Q: What does HSE06 give for Cd substituting for Ga (site 1 of 3) in Ca2IrPd3Ga4 [C222] (1 in 12)?
A: The density of states within about 0.4 eV of the Fermi energy is 0.335 states/eV per atom.

Q: What does r2SCAN give for a neutral Mn-on-Sb antisite (4-fold site) in CaMnSb2 [P4/nmm] (32-atom cell) (remark: not the ground state; doubtful)?
A: The density of states within about 0.4 eV of the Fermi energy is 0.367 states/eV per atom and the total magnetic moment per cell is 39.76 μB.

Task: estimate the rev-vdW-DF2 result for an arsenic substitutional on selenium (AsSe) (site 3 of 3) in Ta2Se3Te [P-6m2] (substituted fraction x = 1/18).
Answer: density of states within about 0.4 eV of the Fermi energy 0.770 states/eV per atom

Q: What does r2SCAN give for ZrVS4 [Pc]?
A: The density of states within about 0.4 eV of the Fermi energy is 0.211 states/eV per atom, the spin polarisation near the Fermi level is 85.23 % and the maximum atom-resolved spin moment is 1.318 μB.

Task: estimate the TPSS result for YAuAgAl [F-43m].
Answer: density of states within about 0.4 eV of the Fermi energy 0.380 states/eV per atom

Q: What does optPBE-vdW give for La8Sb2Se5S [Fmmm] (close pair)?
A: The density of states within about 0.4 eV of the Fermi energy is 0.632 states/eV per atom.

Task: estimate the HSE06 result for Hf3Fe2Ni [P4/mmm].
Answer: density of states within about 0.4 eV of the Fermi energy 0.453 states/eV per atom

Q: What does PBEsol give for Ti6CSb2 [P-62m]?
A: The density of states within about 0.4 eV of the Fermi energy is 0.885 states/eV per atom.

Task: estimate the r2SCAN+SOC result for Ta4V2C3 [P3m1].
Answer: density of states within about 0.4 eV of the Fermi energy 0.350 states/eV per atom

Q: What does PBEsol give for CaCuBi [P4/nmm]?
A: The density of states within about 0.4 eV of the Fermi energy is 0.169 states/eV per atom.

Q: What does HLE17 give for a neutral vacant titanium site (VTi) in a sheet of Ti2MnTe6 (supercell of 27 atoms)?
A: The density of states within about 0.4 eV of the Fermi energy is 0.524 states/eV per atom, the spin polarisation near the Fermi level is 18.35 %, the total magnetic moment per cell is 8.368 μB and the maximum atom-resolved spin moment is 3.623 μB.

Task: estimate the PBEsol result for a neutral vacant sulfur site (Va_S) (site 2 of 3) in Ba2VS4 [P21/m] (supercell of 28 atoms).
Answer: density of states within about 0.4 eV of the Fermi energy 0.441 states/eV per atom, spin polarisation near the Fermi level 87.70 %, total magnetic moment per cell 6 μB and maximum atom-resolved spin moment 1.619 μB

Task: estimate the HSE06 result for a tungsten substitutional on molybdenum (W_Mo) (site 2 of 2) in VMo2TaS8 [Pmm2] (substituted fraction x = 1/4).
Answer: density of states within about 0.4 eV of the Fermi energy 0.292 states/eV per atom

Task: estimate the r2SCAN+D3(BJ) result for a neutral vacant titanium site (VTi) (next to 6 Al and 6 Ti) in Ti2Al [P-62m] (supercell of 36 atoms).
Answer: density of states within about 0.4 eV of the Fermi energy 0.841 states/eV per atom

Task: estimate the HSE06 result for Ti4Ni2P3 [Amm2].
Answer: density of states within about 0.4 eV of the Fermi energy 0.368 states/eV per atom

Q: What does r2SCAN+D3(BJ) give for a boron substitutional on nitrogen (B_N) (next to 3 Ti and 3 Zr) in ZrTiV2N4 [R-3m] (dopant: B, 4.17%) (remark: doubtful: the cells may differ in a second way, such as a distortion that only some of them made, so their differences needn't come from the stated change)?
A: The density of states within about 0.4 eV of the Fermi energy is 0.532 states/eV per atom.

Q: What does HSEsol give for a titanium substitutional on zirconium (TiZr) (site 2 of 2) in Zr2Ta2WC5 [Cm] (substituted fraction x = 1/6)?
A: The density of states within about 0.4 eV of the Fermi energy is 0.233 states/eV per atom.

Q: What does HISS give for an indium substitutional on tin (InSn) in Zr5Sn3Si [P63/mcm] (substituted fraction x = 1/12)?
A: The density of states within about 0.4 eV of the Fermi energy is 0.467 states/eV per atom.

Q: What does MS-B86bl give for HfZrMoN3 [P-6m2]?
A: The density of states within about 0.4 eV of the Fermi energy is 0.524 states/eV per atom.

Q: What does r2SCAN give for a neutral vacant titanium site (Va_Ti) (6-fold site) in Ti3VTe6 [R-3] (supercell of 30 atoms)?
A: The density of states within about 0.4 eV of the Fermi energy is 0.518 states/eV per atom, the spin polarisation near the Fermi level is 57.72 %, the total magnetic moment per cell is 11.46 μB and the maximum atom-resolved spin moment is 2.517 μB.

Q: What does PBEsol give for neutral antisite lanthanum on the yttrium sublattice (LaY) (site 1 of 2) in LaY3Te4 [Cmmm] (supercell of 32 atoms)?
A: The density of states within about 0.4 eV of the Fermi energy is 0.613 states/eV per atom.

Q: What does HSE03 give for CaPt2O4 [P42/mmc]?
A: The density of states within about 0.4 eV of the Fermi energy is 0.498 states/eV per atom.

Q: What does TM give for neutral antisite palladium on the phosphorus sublattice (PdP) (4-fold site) in Ca2Pd7GaP3 [I-4m2] (supercell of 26 atoms)?
A: The density of states within about 0.4 eV of the Fermi energy is 0.430 states/eV per atom.

Q: What does r2SCAN give for TaRu5Al4 [P-1]?
A: The density of states within about 0.4 eV of the Fermi energy is 0.575 states/eV per atom.

Task: estimate the r2SCAN result for Si substituting for In in Mg2TiRh4In [P4/mmm] (1 in 4).
Answer: density of states within about 0.4 eV of the Fermi energy 0.243 states/eV per atom

Q: What does r2SCAN give for V2Pt2SSe7 [Pm]?
A: The density of states within about 0.4 eV of the Fermi energy is 0.262 states/eV per atom, the spin polarisation near the Fermi level is 54.14 % and the maximum atom-resolved spin moment is 1.289 μB.

Task: estimate the HSE06 result for a nickel substitutional on palladium (NiPd) in ZrPdIn5 [P4/mmm] (dopant: Ni, 25%).
Answer: density of states within about 0.4 eV of the Fermi energy 0.390 states/eV per atom

Task: estimate the r2SCAN result for a neutral vacant chromium site (VCr) in CrNiN2 [I-42d] (supercell of 32 atoms) (remark: doubtful).
Answer: density of states within about 0.4 eV of the Fermi energy 0.388 states/eV per atom, spin polarisation near the Fermi level -50.61 %, total magnetic moment per cell 5.91 μB and maximum atom-resolved spin moment 1.406 μB

Q: What does r2SCAN+rVV10 give for a gallium substitutional on gold (GaAu) in RhNiAuIn [F-43m] (substituted fraction x = 1/8)?
A: The density of states within about 0.4 eV of the Fermi energy is 0.487 states/eV per atom.

Task: estimate the SOGGA result for a neutral Sn-on-Nb antisite (14-fold site) in Nb6FeSn2 [P31m] (27-atom cell).
Answer: density of states within about 0.4 eV of the Fermi energy 0.761 states/eV per atom

Task: estimate the r2SCAN+rVV10+SOC result for Li substituting for Au in SrMgAu2Ge2 [C2/m] (1 in 8) (remark: doubtful).
Answer: density of states within about 0.4 eV of the Fermi energy 0.385 states/eV per atom

Q: What does BEEF-vdW give for Ni8PdAuSn2 [P-1]?
A: The density of states within about 0.4 eV of the Fermi energy is 1.318 states/eV per atom.